Formula	Space group	Theory	Calculated electronic band gap [eV]
2H-MoS2	P6_3/mmc	HSE06	1.46
Pt6Ga5Al	P-62m	r2SCAN	0.00
Zn3Ga6AlGe3N13	P6_3	r2SCAN	1.94
Mg4Se3S	P-43m	DD-r2SCANH with spin-orbit coupling	4.64
ZnBe3Se4	P-43m	r2SCANh	3.69
CaBe2N2	P4/mbm	HSE06	2.48
LuSc2Ge3	Cmcm	r2SCAN	0.00
ThBPO3N2	P2_1/c	HSE06	4.98